{"formula": "second transition state in the aqueous cleavage of the Si-N bond of Si(NHSiH3)(NH2)2-NHSiH3 (a cluster model of silicon nitride) by F⁻", "case": "3 further explicit waters, etchant at 1 mol/L, associative path; at this point: H transfer", "xc": "B3LYP-D4/C-PCM", "Si–N_LG distance (LG: leaving group) [Å]": 1.962, "imag. freq. (abs. value) [cm⁻¹]": 999}